DFT results

Calculations on Cu (111) grown on NdNbO4 (010) with r2SCAN+rVV10 (remark: this method failed a lab check: work of separation) yield an interfacial work of separation of 0.848 J m⁻². Calculations on P63/mmc VP(10-10) on F-43m ZnTe(110), fit 2 with r2SCAN+rVV10 (remark: this method failed a lab check: work of separation) yield an interfacial work of separation of 0.991 J m⁻². Calculations on Pd7Se2 (100) grown on PtF4 (010) with r2SCAN+rVV10 (remark: this method failed a lab check: work of separation) yield an interfacial work of separation of 1.48 J m⁻². With r2SCAN+rVV10, we obtain for hexagonal C (0001) grown on Ta2O5 (100) (remark: this method failed a lab check: work of separation) an interfacial work of separation of 0.306 J m⁻². Calculations on LuMg (100) grown on Au (100), lattice match 4 with r2SCAN+rVV10 yield an interfacial work of separation of 4.45 J m⁻², a shortest film–substrate distance of 2.76 Å and a work function of LuMg minus that of Au of -1.86 eV. Calculations on LaRu2 (100) grown on MgTe (11-20) with r2SCAN+rVV10 (remark: this method failed a lab check: work of separation) yield an interfacial work of separation of 1.46 J m⁻². With r2SCAN+rVV10, we obtain for Ta (110) grown on DyCl3 (010) (remark: this method failed a lab check: work of separation) an interfacial work of separation of 0.233 J m⁻². With r2SCAN+rVV10, we obtain for MoGe2 (001) grown on cubic TaN (100) an interfacial work of separation of 2.59 J m⁻², a shortest film–substrate distance of 2.20 Å and a work function of MoGe2 minus that of TaN of 1.18 eV. With r2SCAN+rVV10, we obtain for I41/amd Sn(100) on I4/mmm Ca2ZnN2(110) (remark: this method failed a lab check: work of separation) an interfacial work of separation of 0.921 J m⁻². With r2SCAN+rVV10, we obtain for ThS2 (100) grown on MgO (100) an interfacial work of separation of 0.349 J m⁻², a shortest film–substrate distance of 2.89 Å and an interfacial dipole of 0.340 eV. With r2SCAN+rVV10, we obtain for BaSb2O6 (10-12) grown on KF (100) an interfacial work of separation of 0.509 J m⁻², a shortest film–substrate distance of 2.17 Å and an interfacial dipole of 2.50 eV. Calculations on I4/mmm Hf3Te2(001) on Fm-3m Ir(100), fit 3 with r2SCAN+rVV10 yield an interfacial work of separation of 1.61 J m⁻², a shortest film–substrate distance of 2.51 Å and a work function of Hf3Te2 minus that of Ir of -1.63 eV.